compound & system & functional & remark & result \\
\hline
Ag_5/1T-HfS$_2$ (monolayer) & most stable isomer not lying flat on the surface & r²SCAN+rVV10 & - & shortest Ag-Ag distance within the cluster 2.65 Å; shortest distance to a surface S atom 2.45 Å; net Bader charge on the cluster 0.68 e; net Hirshfeld spin moment on the cluster 0.0 μB; adhesion energy against the free cluster frozen in this shape (positive if bound) 2.86 eV \\
cluster of 3 Ag atoms on the clean Ta termination of θ-TaN(0001) & most stable isomer not lying flat on the surface & DFT-PBEsol & the heaped form may be barely stable, or a saddle & shortest Ag-Ag distance within the cluster 2.65 Å; shortest distance to a surface Ta atom 2.75 Å; net Bader charge on the cluster -0.83 e; net Hirshfeld spin moment on the cluster 0.0 μB; adhesion energy against the free cluster frozen in this shape (positive if bound) 5.70 eV \\
a 5-atom Ag cluster on Al(111) & lowest heaped or upright form & r²SCAN+rVV10 & - & shortest Ag-Ag distance within the cluster 2.75 Å; shortest distance to a surface Al atom 2.63 Å; net Hirshfeld spin moment on the cluster 0.0 μB; adhesion energy against the free cluster frozen in this shape (positive if bound) 7.10 eV \\
Ag_5 cluster adsorbed on W(110) & most stable flat-lying geometry & r²SCAN+rVV10 & - & shortest Ag-Ag distance within the cluster 2.85 Å; shortest distance to a surface W atom 2.70 Å; net Bader charge on the cluster -0.95 e; net Hirshfeld spin moment on the cluster 0.0 μB; adhesion energy against the free cluster frozen in this shape (positive if bound) 10.09 eV \\